Calculated properties

Fe5Co4Ge (C2/m, #12), (100) face, 11.5 Å thick film by PBEsol → surface energy 3.1 J/m²
Sc3AsSe2 (C2/m, #12), (010) face, 11.5 Å thick film by r2SCAN → theoretical band gap 0.0 eV
SrMgAu2Ge2 (P-3m1) by r2SCAN → density of states within about 0.2 eV of the Fermi level 0.347 states/eV per atom
TiSn2S6 (P-31m, #162), point defect Sb_Sn, x_Sb = 16.7% by r²SCAN+D3(BJ) → lattice constant a 6.247 Å, lattice constant c 5.851 Å, mean distance from the doped site to its 6 nearest neighbours 2.546 Å, change in volume per atom -0.041 %
TiRhCuSn (F-43m, #216), point defect Vac_Cu⁰, 32-atom host supercell, chemical potentials taken from the elemental phases by vdW-DF2 → formation energy -0.5 eV
TiNb8 (I4/mmm, #139) by GAM → density of states within about 0.4 eV of the Fermi level 1.535 states/eV per atom
LiBaSb (P63/mmc, #194), point defect Zn_Li, 1/8 substitution by r2SCAN → substitution energy 1.4 eV
Pd2TeSe6 (P-31m, #162), (11-20) face, 10.1 Å thick film by PBEsol → electron affinity 4.8 eV
Hf5TiZr2O2 (I4/mmm, #139) by PBEsol+DMFT → largest lasting moment of a d shell in the paramagnet 0.137 μB, largest instantaneous moment of a d shell 1.601 μB, mass enhancement of the quasiparticles 1.046
Na2AuCoO4 (Amm2, #38), (010) face, 5.4 Å thick film by MACE-MPA-0 (machine-learned potential) (remark: not the ground state) → surface energy 0.4 J/m²
Hf3S4SeTe (Cm, #8) by LDA (remark: doubtful: it includes the strain energy of another functional's geometry) → formation energy -1.5 eV per atom
GdCu2Ge2 (I4/mmm, #139), (100) face, 8.1 Å thick film by PET-OMat-S (machine-learned potential) → surface energy 1.3 J/m²
Co5Pt6Ni (Immm, #71), point defect Vac_Pt⁰ (next to 7 Co, 1 Ni and 4 Pt), 36-atom host supercell by r2SCAN → mean outward shift of the defect site's first shell of neighbours -0.061 Å, largest shift of a host atom 0.086 Å
ThNI, isolated sheet by HSE06 → lattice constant a 4.099 Å, height between the outermost atoms 6.272 Å
NbVMoSi (Ama2) by r2SCAN → theoretical band gap 0.0 eV
Au (C2/m, #12), point defect Cu_Au (site 2 of 2), 1/27 substitution by HSE06 (remark: doubtful) → density of states within about 0.4 eV of the Fermi level 0.203 states/eV per atom
UAu2 (P6/mmm, #191), (10-10) face, 4.1 Å thick film by rVV10 (remark: not the ground state; doubtful: it includes the strain energy of another functional's geometry) → surface energy 1.4 J/m²
TlSnCl3 (P-1, #2) by HSE06 → theoretical widest gap near the Fermi level 3.479 eV, theoretical gap between filled and empty levels 3.479 eV
Ba6IrPtAu2 (R3, #146) by HSE12s → density of states within about 0.4 eV of the Fermi level 0.583 states/eV per atom
Zr5AlPb2 (I4/mcm, #140) by BEEF-vdW → density of states within about 0.4 eV of the Fermi level 0.980 states/eV per atom
Ga8P2As4BiSb (I-42m, #121) by PET-MAD-S 1.6 (machine-learned potential) → formation energy -0.3 eV per atom
TaWMoP3 (Pmm2, #25), point defect Ta_i⁰, 48-atom host supercell, chemical potentials taken from the elemental phases by r²SCAN+D3(BJ)+SOC (remark: doubtful: it includes the strain energy of another functional's geometry) → formation energy 6.5 eV
L12 AgCu3 (Pm-3m), (111) surface, 4.3 Å film by MACE-MPA-0 (machine-learned potential) → surface energy 1.0 J/m²
Ni3Ti-type TiPd3, point defect Pt_Ti (site 1 of 2), 1/12 substitution by MACE-MPA-0 (machine-learned potential) → substitution energy 2.1 eV
Au6Ag2In (C2/m, #12), (001) face, 8.2 Å thick film by HISS → theoretical band gap 0.0 eV
Hf3S2Te4 (P3m1, #156) by rVV10 (remark: doubtful) → density of states within about 0.4 eV of the Fermi level 0.236 states/eV per atom
SrRh6As4 (P-6m2, #187), point defect Ge_As (9-fold site), 1/12 substitution by r2SCAN → density of states within about 0.4 eV of the Fermi level 0.453 states/eV per atom
FrAuSe (Cmcm, #63), (100) face, 7.3 Å thick film by sX-LDA → theoretical band gap 2.1 eV
Pb4SeTe3 (Pmmm), neutral O interstitial, 32-atom cell by RS-DDH → theoretical widest gap near the Fermi level 0.734 eV, theoretical gap between filled and empty levels 0.734 eV
Au7CuAl2 (I4/mmm, #139) by PET-OMAD-S (machine-learned potential) (remark: doubtful: it relaxed to a cell whose proportions differ from the given one's by over 8%) → elastic constant C44 45.26 GPa, Poisson's ratio (Hill average) 0.430, longitudinal speed of sound in a polycrystal 3.267 km/s, transverse speed of sound in a polycrystal 1.142 km/s, elastic Debye temperature 150.0 K
ScZrCoSi2 (C2/m), neutral Co-on-Zr antisite, 30-atom cell, from the pure elements by HSE06 (remark: doubtful: it includes the strain energy of another functional's geometry) → formation energy 1.2 eV
LaZnF5 (C2/c, #15), point defect Vac_La⁰, 28-atom host supercell by r2SCAN → mean outward shift of the defect site's first shell of neighbours 0.257 Å, largest shift of a host atom 0.374 Å